DFT results

Task: estimate the r2SCAN+rVV10 result for a Sn adatom on Mg(0001).
Answer: distance to the nearest Mg atom (at its lowest site) 2.84 Å, height above the clean surface's outermost atom (at its lowest site) 2.05 Å and magnitude of its Hirshfeld spin moment (at its lowest site) 0.00 μB